formula  space group  functional  result
chalcopyrite silver aluminum ditelluride  -  PBEsol  C44 24.12 GPa; VRH Poisson's ratio 0.342; polycrystalline longitudinal elastic wave velocity vl 3.699 km/s; speed of sound (shear waves, polycrystal) 1.812 km/s; Debye temperature (elastic) 195.4 K
rhombohedral Zn3Tl2Se6  R3, #146  PET-OMat-S+D3(BJ) (machine-learned potential)  C44 14.32 GPa; largest normal-mode wavenumber at the simulation cell's Brillouin-zone center 231.8 1/cm; VRH Poisson's ratio 0.292; polycrystalline longitudinal elastic wave velocity vl 3.224 km/s; speed of sound (shear waves, polycrystal) 1.746 km/s; Debye temperature (elastic) 196.4 K
BaZnO2  P3121  HSE06  C44 41.99 GPa; VRH Poisson's ratio 0.321; polycrystalline longitudinal elastic wave velocity vl 4.938 km/s; speed of sound (shear waves, polycrystal) 2.534 km/s; Debye temperature (elastic) 329.7 K
hexagonal ZrAuIn  P-62m, #189  PET-OMat-S (machine-learned potential)  C44 64.45 GPa; VRH Poisson's ratio 0.325; polycrystalline longitudinal elastic wave velocity vl 3.999 km/s; speed of sound (shear waves, polycrystal) 2.038 km/s; Debye temperature (elastic) 246.5 K
RbCl3  R-3m  PBE0  C44 0.18 GPa
tetragonal LaNbPO  P4/nmm, #129  SevenNet-l3i5 (machine-learned potential)  C44 27.61 GPa; VRH Poisson's ratio 0.296; polycrystalline longitudinal elastic wave velocity vl 4.482 km/s; speed of sound (shear waves, polycrystal) 2.411 km/s; Debye temperature (elastic) 299.2 K
trigonal Ag2Cu7  P-31m, #162  EAM (force field)  C44 19.15 GPa; VRH Poisson's ratio 0.423; polycrystalline longitudinal elastic wave velocity vl 3.840 km/s; speed of sound (shear waves, polycrystal) 1.405 km/s; Debye temperature (elastic) 200.2 K
rhombohedral Ta3W3Al2  R32, #155  PET-OMAD-S (machine-learned potential)  C44 110.6 GPa; VRH Poisson's ratio 0.305; polycrystalline longitudinal elastic wave velocity vl 4.705 km/s; speed of sound (shear waves, polycrystal) 2.493 km/s; Debye temperature (elastic) 328.7 K
V2CSn MAX phase  P63/mmc  PET-MAD-S 1.6 (machine-learned potential)  C44 89.94 GPa; VRH Poisson's ratio 0.269; polycrystalline longitudinal elastic wave velocity vl 5.974 km/s; speed of sound (shear waves, polycrystal) 3.361 km/s; Debye temperature (elastic) 468.4 K
LiBC  P-6m2  PET-OMAD-S (machine-learned potential)  C44 48.40 GPa; VRH Poisson's ratio 0.190
tetragonal SrCaSe4  P4/nbm, #125  SevenNet-l3i5 (machine-learned potential)  C44 20.97 GPa; VRH Poisson's ratio 0.273; polycrystalline longitudinal elastic wave velocity vl 3.799 km/s; speed of sound (shear waves, polycrystal) 2.123 km/s; Debye temperature (elastic) 236.5 K
tetragonal TaNb4Se4  I4/m, #87  PET-MAD-S 1.6 (machine-learned potential)  C44 73.03 GPa; largest normal-mode wavenumber at the simulation cell's Brillouin-zone center 252.6 1/cm; energy relative to the composition-weighted average of Nb5Se4 and Ta5Se4 in their I4/m forms -19.03 meV/atom; VRH Poisson's ratio 0.275; polycrystalline longitudinal elastic wave velocity vl 4.638 km/s; speed of sound (shear waves, polycrystal) 2.585 km/s
tetragonal Rh4NiZnIn2  P4/mmm, #123  PET-OMat-S (machine-learned potential)  C44 88.13 GPa; VRH Poisson's ratio 0.343
Co5Pt3Ni6  P3m1  PET-OMat-S (machine-learned potential)  C44 62.72 GPa; VRH Poisson's ratio 0.317
tetragonal LiSrBi  P4/nmm, #129  AM05  C44 22.41 GPa; VRH Poisson's ratio 0.205; polycrystalline longitudinal elastic wave velocity vl 3.212 km/s; speed of sound (shear waves, polycrystal) 1.956 km/s; Debye temperature (elastic) 209.2 K
Pd3Te  I-4  MACE-MPA-0 (machine-learned potential)  C44 11.22 GPa; VRH Poisson's ratio 0.454; polycrystalline longitudinal elastic wave velocity vl 3.615 km/s; speed of sound (shear waves, polycrystal) 1.051 km/s; Debye temperature (elastic) 137.0 K
tetragonal TiMo8  I4/mmm, #139  PET-OMat-S (machine-learned potential)  C44 80.67 GPa; VRH Poisson's ratio 0.316; polycrystalline longitudinal elastic wave velocity vl 6.170 km/s; speed of sound (shear waves, polycrystal) 3.199 km/s; Debye temperature (elastic) 425.1 K
tetragonal Ru2CoAl2  I4/mmm, #139  PET-OMat-S (machine-learned potential)  C44 119.0 GPa; VRH Poisson's ratio 0.302; polycrystalline longitudinal elastic wave velocity vl 5.989 km/s; speed of sound (shear waves, polycrystal) 3.192 km/s; Debye temperature (elastic) 446.2 K
cubic BaCaAu2  Fm-3m, #225  PBEsol  C44 8.38 GPa; VRH Poisson's ratio 0.384; polycrystalline longitudinal elastic wave velocity vl 2.614 km/s; speed of sound (shear waves, polycrystal) 1.133 km/s; Debye temperature (elastic) 127.3 K
Ba3As2O2Se6  P-3m1  PBEsol  C44 12.15 GPa; largest normal-mode wavenumber at the simulation cell's Brillouin-zone center 795.3 1/cm; VRH Poisson's ratio 0.398; polycrystalline longitudinal elastic wave velocity vl 2.825 km/s; speed of sound (shear waves, polycrystal) 1.162 km/s; Debye temperature (elastic) 129.3 K
tetragonal Nb2In5  P4/mbm, #127  PET-OMAD-S (machine-learned potential)  C44 46.55 GPa; VRH Poisson's ratio 0.259; polycrystalline longitudinal elastic wave velocity vl 4.467 km/s; speed of sound (shear waves, polycrystal) 2.549 km/s; Debye temperature (elastic) 305.1 K
SrIrBN  P4/nmm  MACE-MPA-0 (machine-learned potential)  C44 25.24 GPa; VRH Poisson's ratio 0.321; polycrystalline longitudinal elastic wave velocity vl 4.372 km/s; speed of sound (shear waves, polycrystal) 2.244 km/s; Debye temperature (elastic) 307.6 K
hexagonal potassium hafnium fluoride (K2HfF6)  P-62m, #189  r2SCAN  C44 23.89 GPa; VRH Poisson's ratio 0.291; polycrystalline longitudinal elastic wave velocity vl 4.520 km/s; speed of sound (shear waves, polycrystal) 2.455 km/s; Debye temperature (elastic) 342.2 K
Sc2In2TeSe3  R3m  MACE-MPA-0 (machine-learned potential)  C44 11.85 GPa; largest normal-mode wavenumber at the simulation cell's Brillouin-zone center 243.5 1/cm; energy relative to the composition-weighted average of ScInTe2 and ScInSe2 in their R3m forms 4.382 meV/atom; VRH Poisson's ratio 0.264; polycrystalline longitudinal elastic wave velocity vl 3.195 km/s; speed of sound (shear waves, polycrystal) 1.808 km/s